Calculated properties

Within HSE06 on r2SCAN geometries, a Ga atom (bonded to 5 O; 3.38 Å from the defect) at an O vacancy holding two H (charge 0; as two H on metals; the missing O was bonded to 3 Ga; nearest metals Ga at 1.8 Å, Ga at 1.8 Å, Ga at 2.5 Å, Ga at 3.1 Å and Ga at 3.5 Å) in a-Ga<sub>2</sub>O<sub>3</sub> (remark: such values missed their lab check; a learned potential made the glass) is found to have a quadrupole coupling C_Q of ⁷¹Ga of -15.9 MHz. A Ga atom (bonded to 4 O; 3.58 Å from the defect) at an O vacancy holding one H (charge -1; as H on metal; the missing O was bonded to 3 Ga; nearest metals Ga at 2.1 Å, Ga at 2.2 Å, Ga at 2.3 Å, Ga at 3.1 Å and Ga at 3.7 Å) in a-InGaO (In:Ga = 1:5) was studied in r²SCAN (remark: such values missed their lab check; a learned potential made the glass; metals trap two of the electrons, and in HSE06 such forms are almost never as stable as charge +1; includes a lasting rearrangement of the glass), where its quadrupole coupling C_Q of ⁷¹Ga equals -21.9 MHz and its field-gradient asymmetry η equals 0.60. A Ga atom (bonded to 4 O; 3.26 Å from the defect) at an O vacancy holding one H (charge -1; as H on metal; the missing O was bonded to 2 In and 1 Ga; nearest metals Ga at 1.6 Å, In at 2.3 Å, Ga at 3.3 Å, In at 3.6 Å and In at 3.7 Å) in InGaZnO<sub>4</sub> in a low-density amorphous state at 4.75 g/cm³ was studied in r²SCAN (remark: such values missed their lab check; a learned potential made the glass; metals trap two of the electrons, and in HSE06 such forms are almost never as stable as charge +1), where its quadrupole coupling C_Q of ⁷¹Ga equals 13.9 MHz and its field-gradient asymmetry η equals 0.43. A Ga atom (bonded to 4 O; to 5 O without the defect; 3.30 Å from the defect) at interstitial H (charge -1; as a hydroxyl; nearest metals Ga at 2.5 Å, In at 2.7 Å, Ga at 2.8 Å, In at 3.1 Å and Ga at 3.3 Å) in a-InGaO (In:Ga = 1:1) was studied in HSE06 on r2SCAN geometries (remark: such values missed their lab check; a learned potential made the glass; it may ionize in a larger cell; metals trap two of the electrons, and in HSE06 such forms are almost never as stable as charge +1; includes a lasting rearrangement of the glass), where its quadrupole coupling C_Q of ⁷¹Ga equals -16.6 MHz. A Ga atom (bonded to 5 O; 3.56 Å from the defect) at interstitial H (charge +1; as a hydroxyl; nearest metals Ga at 2.3 Å, Zn at 2.5 Å, Ga at 2.5 Å, Ga at 2.5 Å and Zn at 2.8 Å) in amorphous In-Ga-Zn oxide (In:Ga:Zn = 1:4:1) was studied in r²SCAN (remark: such values missed their lab check; a learned potential made the glass), where its quadrupole coupling C_Q of ⁷¹Ga equals -13.9 MHz and its field-gradient asymmetry η equals 0.77. Within r2SCAN with semicore states, a Ga atom (bonded to 4 O at 1.84 to 1.91 Å) in amorphous mixed oxide of indium, gallium and zinc in the atomic proportions 1:2:1 (quenched sample no. 2, free of defects) (remark: such values missed their lab check; a learned potential made the glass) is found to have a quadrupole coupling C_Q of ⁷¹Ga of -15.0 MHz. Within r²SCAN, a Ga atom (bonded to 4 O; 3.05 Å from the defect) at an O vacancy (charge 0; the missing O was bonded to 1 In, 1 Ga and 1 Zn; nearest metals Zn at 1.5 Å, Ga at 1.6 Å, In at 2.5 Å, Ga at 3.1 Å and Ga at 3.1 Å) in amorphous mixed oxide of indium, gallium and zinc in the atomic proportions 1:3:2 (remark: such values missed their lab check; a learned potential made the glass) is found to have a quadrupole coupling C_Q of ⁷¹Ga of 16.9 MHz and a field-gradient asymmetry η of 0.48. Within r²SCAN, a Ga atom (bonded to 4 O; 3.66 Å from the defect) at interstitial H (charge +1; as a hydroxyl; nearest metals Zn at 2.3 Å, In at 2.6 Å, In at 2.7 Å, In at 2.7 Å and Zn at 3.0 Å) in amorphous mixed oxide of indium, gallium and zinc in the atomic proportions 5:1:3 (remark: such values missed their lab check; a learned potential made the glass) is found to have a quadrupole coupling C_Q of ⁷¹Ga of 21.4 MHz and a field-gradient asymmetry η of 0.73.